Calculated properties

amorphous SiO2 with 4.1 OH per nm², tricarbonyl(trimethylenemethane)ruthenium adsorbed on a full inhibitor layer of butanoic acid (bound by nPrCOOH + OH* → C4H7O2* + H2O; 3.4 per nm²), less one molecule per cell,, 1.45 nm² cell | r²SCAN+rVV10 (remark: not checked against measurements; one patch of a glass that a learned potential made; the slab has a lower form) | ΔE_ads for the molecularly adsorbed state (negative = stable) -0.63 eV
amorphous Al2O3 with 7.2 OH per nm², (ethylcyclopentadienyl)(pyrrolyl)ruthenium adsorbed, 1.11 nm² cell | r²SCAN+rVV10 (remark: not checked against measurements; one patch of a glass that a learned potential made; the slab has a lower form) | ΔE_ads for the molecularly adsorbed state (negative = stable) -1.97 eV
bare W(110) slab, diethyl disulfide adsorbed, cell footprint 1.13 nm² | RPBE//r²SCAN+rVV10 (remark: not checked against measurements; a lower, reacted state exists) | ΔE_ads for the molecularly adsorbed state (negative = stable) -0.71 eV
bare Ru(0001), tricarbonyl(trimethylenemethane)ruthenium adsorbed on a full inhibitor layer of benzaldehyde (bound by benzaldehyde → C7H5O* + ½ H2; 2.5 per nm²), 1.57 nm² cell | optB88-vdW//r²SCAN+rVV10 (remark: not checked against measurements) | ΔE_ads for the molecularly adsorbed state (negative = stable) -0.86 eV
a-Si₃N₄ with 4.3 NH₂/nm² and 4.3 NH/nm², tricarbonyl(2,3-dimethylbutadiene)ruthenium adsorbed on a full inhibitor layer of butanal (bound by butanal → C4H8O*; 0.9 per nm²), cell footprint 1.16 nm² | rev-vdW-DF2//r²SCAN+rVV10 (remark: not checked against measurements; one patch of a glass that a learned potential made; the slab has a lower form) | ΔE_ads for the molecularly adsorbed state (negative = stable) -0.70 eV
bare Mo(110) slab, MoCl5 adsorbed on a full inhibitor layer of methanesulfonic acid (bound by MeSO3H → CH3SO3* + ½ H2; 5.9 per nm²), cell footprint 1.54 nm² | optB88-vdW//r²SCAN+rVV10 (remark: not checked against measurements; the adsorbed precursor is ionized, so this holds only at about one per cell) | ΔE_ads for the molecularly adsorbed state (negative = stable) -1.39 eV
clean TiN (100) facet, bis(ethylcyclopentadienyl)ruthenium adsorbed on a full inhibitor layer of N,N-dimethylaniline (bound by PhNMe2 → C8H10N* + ½ H2; 2.2 per nm²), less one molecule per cell,, cell footprint 1.78 nm² | optB88-vdW//r²SCAN+rVV10 (remark: not checked against measurements; its electronic state is in doubt) | ΔE_ads for the molecularly adsorbed state (negative = stable) -1.57 eV
bare Cu(111) slab, bis(ethylcyclopentadienyl)ruthenium adsorbed on a full inhibitor layer of trichloro(propyl)silane (bound by Si(nPr)Cl3 → SiC3H7Cl2* + Cl*; 2.0 per nm²), less one molecule per cell,, cell footprint 1.48 nm² | optB88-vdW//r²SCAN+rVV10 (remark: not checked against measurements) | ΔE_ads for the molecularly adsorbed state (negative = stable) -1.39 eV
a-HfO₂ (6.7 OH/nm²), H2O adsorbed on a full inhibitor layer of butylphosphonic acid (bound by BuPO3H2 + OH* → PC4H10O3* + H2O; 3.3 per nm²), cell footprint 1.19 nm² | rev-vdW-DF2//r²SCAN+rVV10 (remark: r2SCAN+rVV10 missed its lab check on layers' densities and losses; includes a rearrangement of the surface; one patch of a glass that a learned potential made) | ΔE_ads for the molecularly adsorbed state (negative = stable) -0.72 eV